Computed values

Compound  Space group  Functional  Remark  Energy of formation [eV per atom]  experimental value
HgGa4Sb4S  R3m  HSE06  -  -0.27  -
NaKSe  P4/nmm  r2SCAN  -  -1.09  -
Ti3RuAl2N2  P3m1  r²SCAN+SOC  -  -0.92  -
MgZnHg2O4  P-1  HSE06  -  -1.13  -
Cs2NaLuI6  Fm-3m  WC  doubtful: it includes the strain energy of another functional's geometry  -1.76  -
SrMn2P2  P-3m1  r2SCAN  doubtful: it relaxed to a cell whose proportions differ from the given one's by over 8%  -0.84  -
LaSbO4  C2/c  PBEsol  -  -2.38  -
MgNbRuNi  F-43m  PBEsol  -  -0.15  -
beta-ZrSi  Cmcm  LDA  -  -1.03  ZrSi (phase not stated): formation enthalpy = -154.9 kJ/mol
AlRhPdZn  F-43m  optB88-vdW  -  -0.74  -
ReSTe  F-43m  vdW-DF3-opt1  -  -0.45  -
NaMg2AlS4  I-42m  r²SCAN+D3(BJ)  -  -1.58  -
RbKCa2Sb2  P4mm  WC  doubtful: it includes the strain energy of another functional's geometry  -0.81  -
HfRhIrSn  F-43m  SevenNet-0 (machine-learned potential)  -  -0.70  -
Rb3SeO4H  P-43m  LDA  -  -1.21  -
Hf3AuAl3Si2  P-62m  optB88-vdW  -  -0.50  -
Ca3Sc4O9  R3  rVV10  doubtful: it includes the strain energy of another functional's geometry  -3.51  -
HfNb5Pd2  Immm  PBEsol  -  -0.13  -
Ca2PdO4  Cmmm  SCAN+rVV10  -  -2.26  -
Zr2S2SeTe  P3m1  rev-vdW-DF2  -  -1.48  -
TaNb3Pd8  C2/m  PBEsol  -  -0.47  -
MgHfN2  I4_1/amd  PBEsol  -  -1.64  -
Ba2MgCaSe4  P2/m  PET-MAD-S 1.6+D3(BJ) (machine-learned potential)  -  -2.12  -
Zn4As2IBr  I-4  SevenNet-0 (machine-learned potential)  -  -0.39  -
NbWIrCu  Pmm2  r2SCAN  -  -0.11  -
MnTe2  P6_3/mmc  r²SCAN+rVV10  not the ground state  -0.33  MnTe2 (Pa-3): formation enthalpy = -30 kcal/mol (298 K)
TiTa2Mo6  P-31m  PBEsol  -  -0.12  -
Ba3Lu2Se6  I4/mmm  LDA  -  -1.91  -
Li2LaYSe4  P2/m  PBEsol  -  -1.71  -
KLi4NBr2  R-3m  HSE06  doubtful: it includes the strain energy of another functional's geometry  -1.04  -
Ca8N2P2TeSe  Amm2  LDA  doubtful: it includes the strain energy of another functional's geometry  -1.42  -
ZrNbSi2  P2_1/m  PET-OMat-S (machine-learned potential)  -  -0.75  -